According to PBEsol + Boltzmann transport, Ti₂SnC MAX phase (remark: the same calculation in r2SCAN missed its lab check) has an electron mean free path λ along a at 295 K, from the ρλ product and the phonon-limited resistivity of 10.0 nm, a phonon-limited electron mean free path at 295 K along the c axis, calculated as ρλ divided by the phonon-limited resistivity of 10.6 nm, a λ_e along a (current-weighted, T = 295 K) of 10.8 nm and a current-weighted electron MFP along c at 295 K of 11.2 nm. According to r²SCAN, a substitutional Er atom in diamond-cubic Ge has a nearest-neighbour Er–Ge distance, charge state +1 of 2.68 Å, a magnitude of the Er displacement from its lattice site for defect charge +1 of 1.06 Å, a nearest-neighbour Er–Ge distance, charge state -1 of 2.78 Å and a magnitude of the Er displacement from its lattice site for defect charge -1 of 1.11 Å. According to PBEsol, a P-for-Sb substitution in zinc-blende AlSb (charge-neutral) has an onsite force constant Φ_ii of the phosphorus atom along any direction of 9.1 eV/Å². At the PBEsol on r²SCAN geometries level, the recoil ejection of SiCl from the surface of Si(111) with singly terminated top-layer atoms (7.8 per nm² carrying Cl instead of H, any others keeping H) (center-of-mass impulse on SiCl along the outward normal, with its Si atom 2.06 Å below the highest atom and 3 Si-Si bonds to the substrate, cell area 1.15 nm², T = 0 K) (remark: the same calculation in r2SCAN missed its lab check on differences between elements' cohesive energies) shows a rigid separation energy of neutral SiCl from the surface (no atoms relaxed) of 5.94 eV.